{"formula": "hexagonal CsMgCl3", "sg": "P63/mmc", "case": "-1.5% biaxial strain in the (0001) plane", "xc": "DFT (LDA)", "lowest optical phonon at the zone centre (negative if imaginary) [cm⁻¹]": 48.64}
{"formula": "BaSrTi2O6", "sg": "Cm", "xc": "DFT (PBEsol)", "shortest distance from Ba to its first shell of neighbours [Å]": 2.754, "longest distance from Ba to its first shell of neighbours [Å]": 2.896}